Calculated properties

Zr3V2CN4 (space group R-3m) / DFT-PBE / computed electronic band gap: 0.00 eV
CoNi$_2$Si$_6$ (space group Immm, orthorhombic), (001) in-plane biaxial strain of +1.5% / DFT-PBEsol / mean atomic volume: 13.0 Å³ per atom
BaTe$_3$ (barium tritelluride) (space group P$\bar{4}$2$_1$m, tetragonal), +2.4% strain applied along the [100] axis / PET-OMat-S (machine-learned potential) / mean atomic volume: 36.0 Å³ per atom
Li3AuCl4 (space group I4/mmm) / DFT-PBE / mean atomic volume: 19.2 Å³ per atom
K$_4$AlTaCl$_{12}$ (space group R$\bar{3}$m, rhombohedral) / MACE-MPA-0 (machine-learned potential) (remark: doubtful: it relaxed to a cell whose proportions differ from the given one's by over 8%) / frequency of the lowest Γ-point optical mode (negative values denote imaginary frequencies): -43.31 cm⁻¹
AlSbP$_2$Cl$_2$ (space group P2/m, monoclinic) / DFT-PBE / E$_f$: -0.30 eV/atom
Zr4AgCu (space group C2/m) / DFT-r2SCAN / lattice parameter a: 11.96 Å / cell length b: 3.249 Å / c: 6.528 Å / D$_{calc}$: 7.297 g/cm³ / average nearest-neighbor distance: 2.911 Å / conventional-cell β: 105.7 deg
Ga$_5$AlAs$_6$ (space group Cm, monoclinic), (001) in-plane biaxial strain of -0.75% / MACE-MPA-0+D3(BJ) (machine-learned potential) / E(ε) − E(0): 1.288 meV/atom / mean in-plane stress (negative in compression): -1.224 GPa